| formula | case | functional | remark | upward displacement of the Br atom at 176.8 fs [Å] |
|---|---|---|---|---|
| initially clean a-InGaZnO4 carrying 1.7 HBr per square nanometre | recoil ejection of Br from the surface, 4.917 eV primary knock-on atom Br, 0.52 Å deeper than the outermost atom, 1 Br–Ga bond to the slab, directed along the normal toward vacuum, 1.16 nm² cell, 0 K, one simulation | r2SCAN molecular dynamics | a learned potential made the glass | 3.50 |